Computed values

Hg3STe2 (space group P-3m1, #164), on the lattice of Cd3STe2 by DFT (PBEsol) => density of states within about 0.2 eV of the Fermi level 0.483 states/eV per atom
ZrCu (space group Pm-3m), +0.75% biaxial strain in the (001) plane by DFT (r2SCAN) => density of states within about 0.2 eV of the Fermi level 1.386 states/eV per atom, mean Fermi velocity 2.914 10⁵ m/s, energy relative to the unstrained cell 0.223 meV/atom, mean in-plane stress, positive in tension 0.330 GPa
NaPt4Sb2 (space group R-3m, #166) by DFT (PBEsol) (remark: doubtful) => density of states within about 0.2 eV of the Fermi level 0.513 states/eV per atom
α-SnO (space group P4/nmm), -0.8% biaxial strain in the (001) plane by DFT-LDA => density of states within about 0.2 eV of the Fermi level 0.066 states/eV per atom, energy relative to the unstrained cell 1.339 meV/atom, mean in-plane stress, positive in tension -1.552 GPa
EuAl2Si2 (space group P-3m1, #164), +0.5% uniaxial strain along [0001] by DFT (PBE) (remark: doubtful) => density of states within about 0.2 eV of the Fermi level 0.627 states/eV per atom, spin polarisation near the Fermi level 77.03 %
Li2Mg4CoAu (space group R-3m, #166), -2.4% uniaxial strain along [0001] by DFT (PBE) => density of states within about 0.2 eV of the Fermi level 0.529 states/eV per atom
zirconium silicon telluride (ZrSiTe) (space group P4/nmm, #129) by AM05 => density of states within about 0.2 eV of the Fermi level 0.252 states/eV per atom
HgTi3 (space group Pm-3m, #221) by DFT (r2SCAN) => density of states within about 0.2 eV of the Fermi level 1.128 states/eV per atom, mean Fermi velocity 2.449 10⁵ m/s
TaMoS2Te2 (space group P-6m2, #187), -1.6% uniaxial strain along [0001] by rev-vdW-DF2 => density of states within about 0.2 eV of the Fermi level 0.751 states/eV per atom, energy relative to the unstrained cell 1.252 meV/atom, uniaxial stress, positive in tension -0.956 GPa
ordered PtGe0.5Si0.5 (space group P2_1/m, #11) by DFT (PBEsol) => density of states within about 0.2 eV of the Fermi level 0.250 states/eV per atom
WVSe3Te (space group P3m1, #156) by rev-vdW-DF2 => density of states within about 0.2 eV of the Fermi level 0.346 states/eV per atom, spin polarisation near the Fermi level -44.84 %, largest spin moment on one atom 0.843 μB
CoNiAsI (space group P3m1) by rev-vdW-DF2 => density of states within about 0.2 eV of the Fermi level 0.870 states/eV per atom, mean Fermi velocity 3.120 10⁵ m/s
Al2Nb (space group P6/mmm, #191), on the lattice of Al2Mo by DFT (PBE) => density of states within about 0.2 eV of the Fermi level 0.519 states/eV per atom, mean Fermi velocity 4.928 10⁵ m/s
Ru5Pt3 (space group Pmm2, #25), +2% uniaxial strain along [100], other dimensions held by DFT (PBE) => density of states within about 0.2 eV of the Fermi level 1.215 states/eV per atom, energy relative to the unstrained cell 7.590 meV/atom, uniaxial stress, positive in tension 8.017 GPa
damiaoite (PtIn2) by DFT-LDA => density of states within about 0.2 eV of the Fermi level 0.369 states/eV per atom, mean Fermi velocity 11.62 10⁵ m/s
ordered GaP0.2Sb0.8 (space group P4/mmm, #123), at 4.5 GPa by DFT-LDA (remark: doubtful) => density of states within about 0.2 eV of the Fermi level 0.422 states/eV per atom